Calculated properties

When the gas-phase ligand exchange Sc(Me-amd)Cp2 + AlCl3 → ScCp2Cl + Al(Me-amd)Cl2 (Me-amd: N,N'-dimethylacetamidinate) is calculated with PW6B95-D3(BJ)//ωB97X-D3(BJ) (remark: not checked against measurements), the reaction enthalpy at 298 K is -90.5 kJ/mol.
When the reaction Rh(MeCp)* → Rh* + (MeCp)* on Rh(211) is calculated with harmonic transition-state theory on optB88-vdW//rev-vdW-DF2 (remark: the same calculation in rev-vdW-DF2 missed its lab check on barriers; an adsorbate's ring lies on the surface, and has nearly left its metal), the log10 of the forward rate constant in s⁻¹ (200 °C) is 7.5, the log10 of the forward rate constant in s⁻¹ (300 °C) is 8.3 and the log10 of the forward rate constant in s⁻¹ (400 °C) is 9.0.
We ran HSE06 on r²SCAN geometries on a Zn atom (bonded to 4 O; 3.71 Å from the defect) at an O vacancy with one H 2.2 Å away (charge -1; as H on metal; the missing O was bonded to 1 Ga and 3 Zn; the metals nearest to the vacant site are Zn at 1.5 Å, Zn at 1.9 Å, Zn at 2.1 Å, Ga at 2.3 Å and Ga at 3.4 Å) in Ga-Zn-O in the amorphous phase (Ga:Zn at. ratio 1:1) (remark: such values missed their lab check; a learned potential made the glass; the structure isn't a minimum in HSE06; metals trap two of the electrons; the sign means little, as η is near 1) and found that its quadrupole coupling C_Q of ⁶⁷Zn is -13.7 MHz.
We ran HISS on P on Si's site next to interstitial O in alpha-quartz SiO2 (space group P3221) (net spin 1 μB at charge 0 and 0 μB at charge -1, in a metastable form at charge 0) (remark: one vibration describes it poorly; such barriers missed their lab check, and real ones can be far lower) and found that its Marcus capture barrier (electron capture at charge 0) is 1.14 eV and its Marcus capture barrier (hole capture at charge -1) is 0.16 eV.
We ran r²SCAN with half a core hole on an O atom (neighbours Ga at 2.00 Å (which has 5 O), In at 2.11 Å (4 O), Zn at 2.14 Å (4 O), In at 2.26 Å (5 O); 2.76 Å from the defect) at an O vacancy (charge +2; the missing O was bonded to 2 In, 1 Ga and 1 Zn; nearest metals Ga at 2.0 Å, Zn at 2.0 Å, In at 2.2 Å, In at 2.7 Å and In at 2.8 Å) in low-density a-InGaZnO₄ (ρ = 5.53 g/cm³) (remark: such values missed their lab check; a learned potential made the glass) and found that its shift of the onset of the O K-edge absorption (relative to the same atom without the defect) is 0.21 eV and its shift of the centroid of the O K-edge absorption (relative to the same atom without the defect) is -0.23 eV.
We ran r2SCAN on cleavage through a sheet of Hf on Mo sites in the (100) plane of Mo (space group Im-3m) (2.52 Hf per nm² or 1 per 4 primitive cells of the plane, neutral cell, cut between atomic planes 1.58 Å apart) (remark: r2SCAN probably overstates the clean faces' magnetism) and found that its rigid separation energy (at a rigid opening of 0.25 Å) is 0.433 J/m², its rigid separation energy (at a rigid opening of 0.45 Å) is 1.138 J/m², its rigid separation energy (at a rigid opening of 0.61 Å) is 1.783 J/m², its rigid separation energy (at a rigid opening of 0.65 Å) is 1.947 J/m², its rigid separation energy (at a rigid opening of 0.9 Å) is 2.939 J/m² and its rigid separation energy (at a rigid opening of 1.4 Å) is 4.552 J/m².
When a Ga atom (bonded to 5 O at 1.90 to 2.03 Å) (the higher in coupling of 2 such) in In-Ga-O in the amorphous phase (In:Ga at. ratio 1:5) (non-defective cell, melt-quench realization 3) is calculated with HSE06 on r²SCAN geometries (remark: such values missed their lab check; a learned potential made the glass), the quadrupole coupling C_Q of ⁷¹Ga is -15.3 MHz.
We ran r²SCAN+rVV10//rev-vdW-DF2 on the reaction AlH3(N(CH3)3)* → AlH2(N(CH3)3)* + H* on Al-terminated Al3Ta(110) precovered with 3.6 N(CH3)2 per nm² (lateral cell area: 1.4 nm²) (remark: the same calculation in rev-vdW-DF2 missed its lab check on clean surfaces' barriers; the layer rearranges into a higher form than its reference, and a lower one may exist; only an estimate, as no saddle converged; it binds differently on the clean surface; the clean surface's value is doubtful; the top lies below the separated reactants or products) and found that its energy of the transition state less that on the clean surface, both relative to the gas is 0.88 eV.
We ran ωB97X-D3(BJ) on the transition state of the gas-phase protolysis SiH(N(CH3)2)3 + HCl → SiHCl(N(CH3)2)2 + HN(CH3)2 (along the singlet reaction coordinate) and found that its H-N distance (forming bond) is 1.02 Å and its H-N Mayer bond order (forming bond) is 0.91.
When PH3 adsorbed on fluorinated bixbyite In2O3(111), with 10.1 F per nm² (coverage 0.56 per nm², intact) is calculated with r²SCAN+rVV10 (remark: not checked against measurements; electrons probably enter the slab's conduction band, so it's sensitive to the cell and method; a lower structure may have been missed; one of several forms of this termination), the adsorption energy (negative if bound) is -0.37 eV.
We ran DD-r²SCAN on a vacancy–Be defect pair (V_Ga–Be_Ga) in gallium nitride (GaN) (total magnetization (μB): 2 for q = +2, 1 for q = +1) (remark: the same atoms are lower as another defect) and found that its mass-weighted displacement ΔQ between the charge states (+2/+1) is 1.98 amu^½ Å and its largest displacement of an atom between the charge states (+2/+1) is 0.19 Å.
We ran DD-r²SCAN on Ge on Si's site next to Ti on Si's site in 4H-SiC (space group P63mc) (on the hexagonal site of Si and the quasi-cubic site of Si, net spin 0 μB at charge 0 and 1 μB at charge -1) (remark: the pair isn't bound at some charges; such barriers missed their lab check, and real ones can be far lower) and found that its classical capture barrier from the configuration-coordinate curves (electron capture at charge 0) is 0.00 eV and its Marcus capture barrier (electron capture at charge 0) is 0.00 eV.
When an ordered monolayer of the carboxylic acid C7H6O2 (R-COOH → RCOO* + ½ H2, R = phenyl) on clean titanium (0001) surface (molecules packed at 3.85 per nm², 2 to a cell) is calculated with rev-vdW-DF2 (remark: this kind of calculation missed its lab check; r2SCAN+rVV10's magnetism here may be an artefact; such tilts were far too large; a carboxylate has bent over, and binds through its carbon too; without spin, though the layer may be magnetic), the mean tilt of the tails from the surface normal is 14.5 degrees.
When a Zn atom (bonded to 4 O at 1.91 to 2.03 Å) in Ga-Zn-O in the amorphous phase (Ga:Zn at. ratio 1:5) (non-defective cell, melt-quench realization 7) is calculated with HSE06 on r²SCAN geometries (remark: such values missed their lab check; a learned potential made the glass), the quadrupole coupling C_Q of ⁶⁷Zn is -18.6 MHz.
We ran r2SCAN on vacancy-assisted Bi migration in hafnium nitride (HfN) (space group No. 225) (N-site substitutional–vacancy pair, vacancy also on the N site) (remark: this method missed its lab check) and found that its activation energy of diffusion at a fixed vacancy concentration is 2.68 eV.
When gaseous SiPh(OMe)2 (name: dimethoxo(phenyl)silicon) is calculated with binary-encounter-Bethe (BEB) theory on G0W0 levels//ωB97X-D3(BJ) (remark: not checked against measurements), the total electron-impact ionization cross section at 8 eV is 0.0726 Å², the total electron-impact ionization cross section at 10 eV is 0.631 Å², the total electron-impact ionization cross section at 12 eV is 1.75 Å², the total electron-impact ionization cross section at 15 eV is 4.54 Å², the total electron-impact ionization cross section at 20 eV is 10.2 Å² and the total electron-impact ionization cross section at 30 eV is 18.6 Å².